DFT results

## silicon, Be_Si, lowest-energy structure taken separately for each charge
DD-r2SCAN results
Ω_rel for q = -1 with EF at the valence-band maximum: -6.4 Å^3
ΔV_rel (q = -1, EF = EC): -3.7 Å^3
strain derivative of the defect formation energy, dE_f/dε, for biaxial tension in the (001) plane, q = -1, EF at the VBM: 50 meV/%
dE_f/dε for uniaxial stress ∥ [110] (ε > 0 in tension, q = -1, EF = E_VBM, min. over orientations): -1 meV/%
max. dE_f/dε over orientations (uniaxial stress ∥ [110], tensile ε > 0, q = -1, EF = E_VBM): 48 meV/%